Simulation summary

| formula | symmetry | system | functional | remark | result |
|---|---|---|---|---|---|
| rhombohedral ScIn2GaO6 | R3, #146 | - | PBE | doubtful: it includes the strain energy of another functional's geometry | enthalpy of formation -2.0 eV per atom |
| ferroelectric orthorhombic hafnia(010) surface | - | film 15.2 angstroms in thickness | PBE | - | IP 7.1 eV |
| TaNbTc2 | - | (110) film, about 9 Å thick, with Ti for the outermost Ta | rev-vdW-DF2 | - | density of states N(E) averaged over approximately E_F ± 0.2 eV 0.861 states/eV per atom |
| orthorhombic HfTa2ZrSi4 | Pmm2, #25 | neutral Hf vacancy defect, 32-atom simulation cell, with respect to the elemental phases | r2SCAN | - | formation energy 2.5 eV |
| Hf2ZrS6 | C2/m | sheet, 2 layers | LDA | - | IP 6.5 eV |
| Mg3SnSe4 | Pm-3m | - | MACE-MPA-0 (machine-learned potential) | - | bulk modulus B_0 58 GPa |
| rhombohedral calcium nitride chloride(11-20) surface | R-3m, #166 | film 9.0 angstroms in thickness | PBE | - | conduction band minimum below the vacuum level 0.9 eV |
| monoclinic magnesium metavanadate(010) surface | C2/m, #12 | film 6.9 angstroms in thickness | PBE | - | IP 7.5 eV |